First-principles data

ZnCoTeO₆ [P3̄1c, trigonal]; r2SCAN+U and HSE06; ε_s 13.9
Be₃(PO₄)₂·2H₂O [C2/c, monoclinic]; r²SCAN; ε_s 5.6
Y₂FeSbO₇ [Imma, orthorhombic]; r2SCAN+U and HSE06; ε_s 21.8
Cs₂Sn₂O₃ [Pnma, orthorhombic]; r2SCAN and r2SCAN+rVV10; ε_s 7.6
Mg2(AsO4)F [Cc]; r²SCAN; ε_s 6.9
lanthanum oxytelluride (La₂O₂Te) [I4/mmm, tetragonal]; r²SCAN; ε_s 21.5
YAsO₃ [R3m, rhombohedral]; r²SCAN; ε_s 7.0
NbSbO4 [Pna21]; r²SCAN; ε_s 65.0
BaMn(SO4)2 [P321]; r2SCAN+U and HSE06; ε_s 7.6
Bi₂SeS₂ [R3̄m, rhombohedral]; r2SCAN and r2SCAN+rVV10; ε_s 58.1
MgFe2O4 [Cmcm]; r2SCAN+U and HSE06; ε_s 31.9; vs observed: MgFe2O4 (Fd-3m): static permittivity 9.66 (298 K, at 4.5 GHz, quenched from 1200 C)
TiV₂O₇ [Pa3̄, cubic]; r²SCAN; ε_s 44.6